Computed values

ε-InSe (No. 187) (+1.5% uniaxial strain along [11-20], other dimensions held) was studied in MACE-MPA-0+D3(BJ) (machine-learned potential), where its frequency of the lowest Γ-point optical mode (negative values denote imaginary frequencies) equals 16.60 cm^-1.

ZrMoS4 (Pmmn) (+1.2% uniaxial strain along [100]) was studied in GFN1-xTB (tight binding) (remark: doubtful: it relaxed to a cell whose proportions differ from the given one's by over 8%), where its frequency of the lowest Γ-point optical mode (negative values denote imaginary frequencies) equals 24.94 cm^-1.